| Compound | Case | Method | Remark | Reaction threshold energy from thermochemistry at 0 K [eV] |
|---|---|---|---|---|
| the gas-phase dissociative ionization e⁻ + GeCl(OMe) → GeCl + OCH3⁺ (rearranged) + 2 e⁻ | - | B2GP-PLYP-D3(BJ)//ωB97X-D3(BJ) | not checked against measurements | 11.15 |
| the gas-phase dissociative ionization e⁻ + CH2=C=O → CHCO + H⁺ + 2 e⁻ | parent molecule: ketene | PBE0-D3(BJ)//ωB97X-D3(BJ) | - | 18.03 |
| the gas-phase ion-pair formation e⁻ + AlCl3(PH3) → AlCl2(PH3)⁺ + Cl⁻ + e⁻ | - | CCSD(T)//ωB97X-D3(BJ) | not checked against measurements | 7.93 |
| the gas-phase ion-pair formation e⁻ + InOCl → InO⁺ (as loosely held pieces) + Cl⁻ + e⁻ | - | B2GP-PLYP-D3(BJ)//ωB97X-D3(BJ) | not checked against measurements | 8.59 |
| electron-induced loss of a singly charged bromine cation from gas-phase AsOBr2 leaving neutral AsOBr and 2 free electrons | - | ωB97M-V//ωB97X-D3(BJ) | not checked against measurements | 12.44 |
| gas-phase dissociative electron attachment e⁻ + InH2Et → InHEt + H⁻ | - | r²SCAN-D4//ωB97X-D3(BJ) | not checked against measurements | 2.20 |
| formation of the Si(SiCl3)Cl⁺/Cl⁻ ion pair in electron collisions with free Si(SiCl3)Cl2 molecules | - | r²SCAN-D4//ωB97X-D3(BJ) | not checked against measurements | 8.43 |
| gas-phase ion-pair formation e⁻ + RhCp(CO)(PH3) → Rh(CO)(PH3)⁺ + Cp⁻ + e⁻ | - | B2GP-PLYP-D3(BJ)//ωB97X-D3(BJ) | not checked against measurements; a ground state's spin is unsure | 9.17 |
| gas-phase dissociative ionization e⁻ + MoMe(CO) → Mo(CO) + CH3⁺ + 2 e⁻ | - | PBE0-D3(BJ)//ωB97X-D3(BJ) | not checked against measurements | 12.53 |
| gas-phase dissociative electron attachment e⁻ + TiCl3(SMe) → TiCl3⁻ + SMe | - | r²SCAN-D4//ωB97X-D3(BJ) | not checked against measurements | 1.07 |
| the gas-phase dissociative electron attachment e⁻ + HNO3 → HONO + O⁻ | parent molecule: nitric acid | PBE0-D3(BJ)//ωB97X-D3(BJ) | not checked against measurements | 1.98 |
| gas-phase ion-pair formation e⁻ + MoCl5(NHMe) → MoCl5⁻ + NHMe⁺ (rearranged) + e⁻ | - | B2GP-PLYP-D3(BJ)//ωB97X-D3(BJ) | not checked against measurements | 3.88 |
| electron-induced loss of a singly charged hydrogen cation from gas-phase SbH2Cl leaving neutral SbHCl and 2 free electrons | - | r²SCAN-D4//ωB97X-D3(BJ) | not checked against measurements | 16.22 |
| gas-phase dissociative ionization e⁻ + MoCpMe2 → MoCpMe⁺ + CH3 + 2 e⁻ | - | PBE0-D3(BJ)//ωB97X-D3(BJ) | not checked against measurements; a ground state's spin is unsure | 8.39 |
| gas-phase electron-impact dissociative ionization e + Ir(SiH3)(CO)3 → Ir(SiH3)(CO)2⁺ + CO + 2e | - | ωB97M-V//ωB97X-D3(BJ) | not checked against measurements | 9.52 |
| gas-phase dissociative electron attachment e⁻ + Rh(CO)(CNMe) → Rh(CO) + CNMe⁻ (as loosely held pieces) | CNMe: methyl isocyanide | B2GP-PLYP-D3(BJ)//ωB97X-D3(BJ) | not checked against measurements | 2.09 |
| gas-phase dissociative electron attachment e⁻ + ZnMe(vinyl) → ZnMe + C2H3⁻ | - | r²SCAN-D4//ωB97X-D3(BJ) | not checked against measurements | 2.78 |
| gas-phase dissociative electron attachment e⁻ + GeHMeCl2 → GeHMeCl + Cl⁻ | - | ωB97M-V//ωB97X-D3(BJ) | not checked against measurements | 0.60 |
| e + TaO2Cl → Cl + TaO2+ + 2e (dissociative ionization, gas phase) | - | CCSD(T)//ωB97X-D3(BJ) | not checked against measurements | 13.09 |
| the gas-phase ion-pair formation e⁻ + AlCl2(OiPr) → AlCl(OiPr)⁺ (rearranged) + Cl⁻ + e⁻ | - | B2GP-PLYP-D3(BJ)//ωB97X-D3(BJ) | not checked against measurements | 8.56 |
| e + NbOCl2 → O + NbCl2+ + 2e (dissociative ionization, gas phase) | - | r²SCAN-D4//ωB97X-D3(BJ) | not checked against measurements | 15.45 |
| gas-phase dissociative ionization e⁻ + Te(tBu)2 → Te(tBu)⁺ + tBu + 2 e⁻ | - | CCSD(T)//ωB97X-D3(BJ) | not checked against measurements | 9.96 |
| electron-induced dipolar dissociation (DD) of an isolated Li(O2CH) molecule into Li⁺ and [O2CH]⁻ | - | B2GP-PLYP-D3(BJ)//ωB97X-D3(BJ) | not checked against measurements | 7.28 |
| formation of the IrO2⁺/H⁻ ion pair in electron collisions with free IrO2H molecules | - | r²SCAN-D4//ωB97X-D3(BJ) | not checked against measurements | 13.40 |
| gas-phase dissociative ionization e⁻ + c-C4H6F2 → C4H5F2⁺ (SMILES FC1(F)[CH]CC1) (rearranged) + H + 2 e⁻ | parent molecule: 1,1-difluorocyclobutane | B2GP-PLYP-D3(BJ)//ωB97X-D3(BJ) | this method's mean absolute error is over its lab check's limit | 11.28 |
| gas-phase dissociative ionization e⁻ + SiF3(acac) → SiF2(acac) + F⁺ + 2 e⁻ | acac: acetylacetonato | B2GP-PLYP-D3(BJ)//ωB97X-D3(BJ) | not checked against measurements | 22.43 |
| gas-phase dissociative electron attachment e⁻ + MoCl5(SMe2) → MoCl4(SMe2) + Cl⁻ | - | B2GP-PLYP-D3(BJ)//ωB97X-D3(BJ) | not checked against measurements | -1.60 |
| TiCl2 + Cl⁻ channel of DEA to gaseous TiCl3 | - | B2GP-PLYP-D3(BJ)//ωB97X-D3(BJ) | not checked against measurements | 0.96 |
| gas-phase dissociative ionization e⁻ + Hf(NMe2) → Hf⁺ + NMe2 + 2 e⁻ | - | CCSD(T)//ωB97X-D3(BJ) | not checked against measurements; an atom's spin-orbit lowering may be too small | 10.45 |
| ionizing electron–molecule collision e + Ru(C6H6) → C6H6 + Ru⁺ + 2e in the gas phase | - | r²SCAN-D4//ωB97X-D3(BJ) | not checked against measurements; an atom's spin-orbit lowering may be too small | 9.41 |
| the gas-phase dissociative electron attachment e⁻ + GaH(OiPr) → GaH + OiPr⁻ | - | B2GP-PLYP-D3(BJ)//ωB97X-D3(BJ) | not checked against measurements | 0.73 |
| gas-phase dissociative ionization e⁻ + IrH(chd) → Ir(chd) + H⁺ + 2 e⁻ | chd: 1,3-cyclohexadiene | PBE0-D3(BJ)//ωB97X-D3(BJ) | not checked against measurements | 17.34 |